First-principles data

ordered Mg1.5Zn0.5SnO4 (#164) by SCAN+rVV10 -> electron effective mass m* 0.31 m0
LiAgCdSiSe3Te (#1) by optB88-vdW -> electron effective mass m* 0.15 m0